Compound & Symmetry & Case & Method & Electronic density of states near the Fermi level (within about 0.4 eV) [states/eV per atom] & net spin magnetic moment per cell [μB] & Highest spin moment of any atom [μB] \\
\hline
Sr$_{3}$NbFe$_{2}$O$_{9}$ & P-3m1, no. 164 & neutral niobium-on-strontium antisite defect (NbSr) (site 2 of 2), supercell of 45 atoms & HSE & 0.000 & 30 & 4.193 \\